When monoclinic HfO<sub>2</sub>, space group P21/c, with Ce substituted on 6.25% of the cation sublattice (-2% biaxial strain relative to the polar phase's (111) plane, lowest-energy orientation for this phase, one Hf<sub>30</sub>Ce<sub>2</sub>O<sub>64</sub> SQS cell) is calculated with r²SCAN+rVV10 (remark: the monoclinic phase is strongly distorted), the effective coordination number of Ce is 6.5, the mean bond length of Ce is 2.246 Å, the effective coordination number of Hf is 6.4, the mean bond length of Hf is 2.111 Å, the effective coordination number of O is 3.2 and the mean bond length of O is 2.121 Å.

We ran r²SCAN+rVV10//rev-vdW-DF2 on the reaction 2 CoCp(CO)2(g) + 5 Al(CH3)3(g) + 15/2 H2(g) → Co2Al5(s) + 2 CH3CHCH2(g) + 2 C2H4(g) + 4 CO(g) + 10 CH3(g) + 5 CH4(g) (remark: this method missed its lab check, putting depositions too far uphill) and found that its electronic reaction energy is 11.10 eV, its reaction free energy with each gas at 1 bar (200 °C) is 5.70 eV, its reaction free energy with each gas at 1 bar (300 °C) is 4.54 eV and its reaction free energy with each gas at 1 bar (400 °C) is 3.43 eV.

We ran rev-vdW-DF2 on SiN(CH<sub>3</sub>)<sub>2</sub>* + H* → HN(CH<sub>3</sub>)<sub>2</sub>* + Si* on the silicon-terminated (10-12) surface of TaSi<sub>2</sub> (remark: not checked against measurements) and found that its reaction energy (each species adsorbed separately) is 0.24 eV.

We ran PBEsol on r²SCAN+rVV10 geometries on a vacuum-separated ZrO<sub>2</sub> (011) slab containing 8 cation planes and constructed from the non-centrosymmetric orthorhombic structure (space group Pca2_1) (polar c axis, 3 O adsorbed as peroxide per 38 Å² cell on each surface) (remark: not checked against measurements; includes the effect of the field from its faces' net charge) and found that its excess energy per surface area (mean of both faces, relative to the crystal and free O2 at 0 K) is 1.952 J/m² and its energy relative to the bulk monoclinic (P21/c) phase and free O2 at 0 K is 628.6 meV per cation.

When the gas-phase reaction Co(acac)2 → Co(acac) + acac (acac: acetylacetonato) is calculated with a collision-limit estimate on ωB97M(2)//PBE0-D3(BJ) (remark: not checked against measurements), the log10 of an upper bound on the high-pressure rate constant in s⁻¹ (200 °C) is -26.0, the log10 of an upper bound on the high-pressure rate constant in s⁻¹ (300 °C) is -17.8 and the log10 of an upper bound on the high-pressure rate constant in s⁻¹ (400 °C) is -12.1.

When gaseous Ru(NH2)2 (name: diamidoruthenium) is calculated with ωB97M-V without VV10//ωB97X-D3(BJ) (remark: a ground state's spin is unsure), the dipole moment is 0.97 D.

When a Zn atom (neighbours O at 1.83, 1.91 and 2.08 Å; nearest metal Ga at 2.68 Å; 2.15 Å from the defect) at an O vacancy (charge +1; the missing O was bonded to 2 Ga and 2 Zn; nearest metals Ga at 1.7 Å, Zn at 2.1 Å, Zn at 2.3 Å, Ga at 2.6 Å and Zn at 3.5 Å) in low-density a-InGaZnO<sub>4</sub> (ρ = 5.24 g/cm³) is calculated with HSE06 on r²SCAN geometries (remark: not checked against measurements; a learned potential made the glass; the structure isn't a minimum in HSE06; the isotropic part lacks core polarization; this form is never the stable one in HSE06), the isotropic ⁶⁷Zn hyperfine coupling is 37.9 MHz, the principal ⁶⁷Zn hyperfine value (smallest in size) is 31.8 MHz, the principal ⁶⁷Zn hyperfine value (middle in size) is 35.0 MHz and the principal ⁶⁷Zn hyperfine value (largest in size) is 46.8 MHz.

We ran rev-vdW-DF2 on r²SCAN+rVV10 geometries on one NO molecule in Si<sub>40</sub>C<sub>44</sub>H<sub>60</sub> model of a-SiC:H at 42 at% H (at the bottleneck of one simulation cell, centered 1.61 Å from the nearest atom of the unperturbed glass, shortest guest–host contact N···H 1.92 Å) (remark: not checked against measurements; the glass is a bond-switching model; the search can miss sites where the gas takes an electron or reacts; for the intact gas, which may also react with the glass) and found that its barrier to permeation (highest point of the easiest path through the glass, relative to the free gas) is 0.82 eV and its barrier to diffusion (highest point of the easiest path through the glass, relative to the lowest site) is 1.02 eV.